Simulation summary

1. Cr₃GeC₂ (P6₃/mmc, No. 194): r²SCAN shear modulus 90.4 GPa, Young's modulus 226 GPa, Poisson ratio 0.25, density 6.41 g/cm³, hydrostatic bulk modulus 151 GPa, universal anisotropy index 0.01
2. KCs₂BP₂ (C2/m, No. 12): r2SCAN+rVV10 field gradient Vzz (K) -1.20 ×10²¹ V/m², field gradient's asymmetry (K) 0.88, quadrupole coupling size (K) 1.75 MHz, highest NQR line (K) 0.982 MHz